Calculated properties

## AlGa<sub>2</sub>In<sub>3</sub>N<sub>3</sub>As<sub>3</sub> [Cm, no. 8]
PBEsol results
formation energy per atom: -0.15 eV/atom

## Ga<sub>2</sub>In<sub>4</sub>PAs<sub>5</sub> [P1, no. 1], titanium-on-indium substitution (site 1 of 4), 1/12 substitution
LDA results
remark: doubtful: the moment doesn't fit the electron count, so bands are partly filled on this k-mesh
M<sub>tot</sub> per cell: 0.889 μB
largest local magnetic moment (spin contribution): 0.880 μB

## B2 RuV, lithium-on-vanadium substitution, 1/16 substitution
r2SCAN results
lattice parameter a: 2.979 Å
⟨d<sub>NN</sub>⟩ (dopant site, 8-fold coordination): 2.596 Å
per-atom volume change ΔV/V<sub>0</sub>: -0.690 %

## MgHfZrPd [P4mm]
r2SCAN results
V/N: 19.9 Å³ per atom

## CaGeO3 perovskite [Pnma], Se substituting for O (4-fold site), 1 in 24
MACE-MPA-0 (machine-learned potential) results
substitutional energy: 5.70 eV

## Co<sub>2</sub>Ru<sub>4</sub>NbTa [P4/mmm, no. 123], neutral tantalum-on-niobium antisite defect, 32 atoms per supercell, pure elements as reference
r2SCAN+rVV10 results
remark: doubtful: it includes the strain energy of another functional's geometry
defect formation energy: -0.23 eV

## Ir<sub>2</sub>TaZr(110) surface [P4/mmm, no. 123], 6.3 Å thick film
r2SCAN results
average distance from each atom to its closest neighbor: 2.717 Å
extent of the slab's atomic coordinates along the surface normal: 4.726 Å
shortest nearest-neighbor distance: 2.608 Å

## BaNb7O9 [P4/mmm]
PBEsol results
electronic density of states near the Fermi level (within about 0.4 eV): 0.286 states/eV per atom